Computed values

Q: What does r2SCAN meta-GGA give for CoAg7 (Fm-3m) (remark: not the ground state)?
A: The net spin moment is 0.26 Bohr magnetons per atom.

Q: What does HSE06 hybrid DFT give for IrCo2Cu2Al (Imm2)?
A: The net spin moment is 0.79 Bohr magnetons per atom.

Q: What does r2SCAN meta-GGA give for TiCo2Al2 (R3m) (uniaxial ε_[0001] = -3%, ε_⊥ = 0)?
A: The net spin moment is 0.35 Bohr magnetons per atom.

Q: What does DFT (PBEsol) give for Co3CuNi4 (P4/mmm)?
A: The net spin moment is 0.91 Bohr magnetons per atom.